a free-standing (101) slab of polar orthorhombic (Pca21) HfO$_2$ with 16 cation layers (uncapped clean surfaces, c-axis polar, sides named for the polarization inherited from the bulk on cutting) was studied in PBEsol on r2SCAN+rVV10 geometries (remark: not checked against measurements), where its energy of the crystal that it was cut from relative to the bulk monoclinic (P21/c) phase equals 60.0 meV per cation. a freestanding (011)-oriented nonpolar Pbcn ZrO$_2$ thin film with a thickness of 3 cation layers (Miller indices referred to a 5.0 × 5.6 × 5.2 Å cell, clean surface) was studied in r2SCAN on r2SCAN+rVV10 geometries (remark: not checked against measurements), where its energy of the crystal that it was cut from relative to the bulk monoclinic (P21/c) phase equals 125.9 meV per cation.